First-principles data

[optB88-vdW] ScRh3 in Pm-3m, (111) surface, 4.5 Å film (remark: doubtful: it includes the strain energy of another functional's geometry): surface energy σ = 2.09 J/m²